DFT results

Cu substituting for Al at the Σ7 (321)[-111] symmetric tilt grain boundary in CsCl-type RuAl (most stable site, one solute atom per 1.00 nm²) was studied in DFT (r2SCAN), where its minimum Cu-Ru distance from the solute equals 2.52 Å, its minimum Cu-Al distance from the solute equals 2.60 Å, its QTAIM charge of the Cu solute equals -0.09 e, its Hirshfeld-partitioned magnetic moment of solute Cu equals 0.00 μB and its atomic volume of the Cu solute (Voronoi) equals 13.6 Å3.
A Ge atom (bonded to 3 Si at 2.40 to 2.66 Å and 1 Ge at 2.45 Å; 2.1 Å from the defect's centre; 6.6 Å into the Si0.5Ge0.5 from the interface) at a Ge vacancy (charge -2; 7.8 Å into the Si0.5Ge0.5 from the interface) in a stack of heteroepitaxial Si0.5Ge0.5 on Si(001) constrained to the substrate's in-plane lattice constant was studied in r2SCAN ΔSCF on HSE06 geometries (remark: atoms' shifts narrowly missed their lab check; one small model of the interface), where its Ge 2p core-level shift relative to the mean binding energy inside defect-free Si0.5Ge0.5 equals -0.86 eV.
Within r2SCAN+rVV10, a surface O atom (bonded to H and 2 Al, and to Al of the adsorbate; donating 2 H bonds to O; level with the adsorbate-free surface's top heavy atom; one of 2 alike) beside the adsorbed product of the step O-AlMe2* → O-Al(CH2)* + CH4 (earlier: AlMe3 monomer binds at O-H and loses Me as CH4) on hydroxyl-terminated α-Al2O3(0001) at a bridging OH coverage of 15.3 nm⁻² (coverage 0.73 per nm²) (remark: the product may have lower forms) is found to have a bond length d(O-H) of 0.98 Å, a distance from O to its nearest bonded Al neighbour of 1.84 Å, a longest O–Al bond length of 2.11 Å, a r(O_surf–Al_ads) of 1.90 Å and a minimum d(H···A) for hydrogen bonds donated to O of 1.98 Å.
the polar Pca2₁ phase of ZrO2 with 3.12 cat.% Al and Cl on 1.56% of anion sites (stress-free, one quasi-random Zr31AlO63Cl cell, lowest unconstrained path found for polarization reversal in 32 formula units) was studied in HSE06 on r2SCAN+rVV10 geometries, where its theoretical bandgap (at the transition state) equals 5.7 eV.
Within rev-vdW-DF2, an ordered monolayer of the phosphonic acid C2H7O3P (R-PO(OH)2 → RPO3H* + ½ H2, R = ethyl) on bare Au(111) (3.92 molecules per nm², 2 per cell) (remark: this kind of calculation missed its lab check; such changes were mostly too negative; without the herringbone reconstruction) is found to have a work function change upon coating of -0.75 eV.
the dissociation of adsorbed HCOOH into adsorbed HCOO and H on CO-precovered Ru(0001) (5.9 CO per nm²) (1.02 nm² cell) was studied in r2SCAN+rVV10//rev-vdW-DF2 (remark: not checked against measurements), where its energy of reaction with all species adsorbed separately equals -1.02 eV.
Helium trapped by the vanadium vacancy in hexagonal vanadium disilicide (P6222) (He next to 10 Si and 4 V, including the vacancy's formation, He taken from He gas, removed V referred to the pure element) was studied in DFT (r2SCAN) (remark: not checked against measurements), where its solution energy without ZPE correction equals 4.77 eV and its ZPE-corrected solution energy equals 4.88 eV.
Within HSE06 on r2SCAN geometries, an O atom (bonded to 2 In and 2 Zn; 2.88 Å from the defect) at an O vacancy holding one H (charge -1; as H on metal; the missing O was bonded to 1 In, 1 Ga and 1 Zn; nearest metals Zn at 1.7 Å, Ga at 1.7 Å, In at 2.3 Å, In at 2.8 Å and Zn at 3.2 Å) in amorphous phase of In-Ga-Zn-O with 2:1:3 cation stoichiometry (remark: such values missed their lab check; a learned potential made the glass; it may ionize in a larger cell; metals trap two of the electrons, and in HSE06 such forms are almost never as stable as charge +1; the sign means little, as η is near 1) is found to have an electric quadrupole coupling constant C_Q of the O-17 nucleus of -2.60 MHz.